Simulation summary

According to r2SCAN+rVV10, Rb2HgNbBr6 (rubidium mercury niobium bromide) [R-3m] has an absolute difference between majority- and minority-spin VBM energies of 1.02 eV and a width of the fully spin-polarized energy window above the CBM of 0.44 eV.
According to r2SCAN, LiPu2N3 (lithium plutonium nitride) [Immm] has an absolute difference between majority- and minority-spin VBM energies of 0.90 eV and a width of the fully spin-polarized energy window above the CBM of 1.05 eV.
According to r2SCAN, Ag2RhV2Se6 (silver rhodium vanadium selenide) [P-1] has an absolute difference between majority- and minority-spin VBM energies of 0.16 eV and a width of the fully spin-polarized energy window above the CBM of 0.53 eV.
According to r2SCAN+U, K6FeF12 (potassium iron fluoride) [R-3] has an absolute difference between majority- and minority-spin VBM energies of 0.84 eV and a width of the fully spin-polarized energy window above the CBM of 3.43 eV.
According to r2SCAN+rVV10, Ag9O2F14 [P1] has an absolute difference between majority- and minority-spin VBM energies of 0.04 eV and a width of the fully spin-polarized energy window above the CBM of 0.07 eV.
At the r2SCAN level, CaRh2RuO6 (calcium rhodium ruthenium oxide) [R3] shows an absolute difference between majority- and minority-spin VBM energies of 0.34 eV and a width of the fully spin-polarized energy window above the CBM of 0.60 eV.